Calculated properties

Crystal & Space group & System & Functional & Remark & Relative energy E$_{rel}$ (FM-initialized state taken as zero) [meV per Ni atom] \\
\hline
CsRbCdNiF$_{6}$ & F-43m & ferromagnetic (001) sheets with alternating magnetization & LDA & doubtful: it includes the strain energy of another functional's geometry & -19.21 \\
Pd$_{3}$NiAu$_{2}$ & P4/mmm & ferromagnetic (100) sheets with alternating magnetization & BLYP & doubtful: it includes the strain energy of another functional's geometry & 84.15 \\
PtNi & R-3m & ferromagnetic (10-11) sheets with alternating magnetization & r²SCAN & doubtful: it includes the strain energy of another functional's geometry & 130.6 \\
Pd$_{5}$Ni$_{4}$ & Immm & treated as non-magnetic & rMS-RPBEl & doubtful: it includes the strain energy of another functional's geometry & 206.9 \\
AgNi$_{2}$AsO$_{6}$ & R3 & treated as non-magnetic & MS-B86bl & doubtful: it includes the strain energy of another functional's geometry & 500.9 \\
PtNi3 & I4/mmm & no spin & PBEsol+SOC & doubtful: it includes the strain energy of another functional's geometry & 24.58 \\
Ni$_{8}$N & Fm-3m & ferromagnetic (111) sheets with alternating magnetization & r²SCAN & doubtful: it includes the strain energy of another functional's geometry & 14.45 \\
Ni$_{7}$Zn$_{3}$ & C2/m & ferromagnetic (010) sheets with alternating magnetization & HSE06 & doubtful: it includes the strain energy of another functional's geometry & 5.70 \\
MgPt2Ni & P4/mmm & spins alternating (001) planes & HSE06 & doubtful: it includes the strain energy of another functional's geometry & -21.72 \\
PdNi5 & C2/m & spins alternating (010) planes & SOGGA & doubtful: it includes the strain energy of another functional's geometry & 53.69 \\
MgNiSn2O6 & R3 & no spin & MS2 & doubtful: it includes the strain energy of another functional's geometry & 1776 \\
MgNi$_{2}$O$_{4}$ & I4$_{1}$/a & treated as non-magnetic & rSCAN & doubtful: it includes the strain energy of another functional's geometry & 455.7 \\
Pt$_{2}$PdNi$_{4}$ & C2/m & ferromagnetic (010) sheets with alternating magnetization & BEEF-vdW & doubtful: it includes the strain energy of another functional's geometry & 53.67 \\
ZrNi$_{8}$ & I4/mmm & treated as non-magnetic & LDA & doubtful: it includes the strain energy of another functional's geometry & -2.66 \\
Ni5Si & Pmmn & spins alternating (100) planes & MS-PBEl & doubtful: it includes the strain energy of another functional's geometry & 8.28 \\
Ni$_{5}$Sn & C2/m & treated as non-magnetic & BEEF-vdW & doubtful: it includes the strain energy of another functional's geometry & 3.46 \\
Na$_{3}$NiO$_{2}$ & P4$_{2}$/mnm & treated as non-magnetic & GGA-PBEsol & - & 205.7 \\
Pd$_{2}$Ni & I4/mmm & ferromagnetic (001) sheets with alternating magnetization & HSE06 & doubtful: it includes the strain energy of another functional's geometry & 37.22 \\
Rb$_{2}$LiNiF$_{6}$ & Fm-3m & ferromagnetic (111) sheets with alternating magnetization & AM05 & doubtful: it includes the strain energy of another functional's geometry & 14.11 \\
Pd$_{3}$Ni$_{2}$ & C2/c & ferromagnetic (001) sheets with alternating magnetization & HSE06 & doubtful: it includes the strain energy of another functional's geometry & 33.37 \\